First-principles data

Formula, Symmetry, System, Theory, MFA antiferromagnetic transition temperature T_N by energy-mapping analysis [K], Weiss temperature θ from a fit to spin-configuration energies [K], Magnon bandwidth W from a fit to the energies of magnetic configurations [meV], Spin-wave speed c from a spin model fitted to the energies of magnetic orderings [km s⁻¹]
barium monoferrite, "Cmc2₁, #36", transition: Néel, r2SCAN+U fit to orders, 1281, -1296, 134, 37.1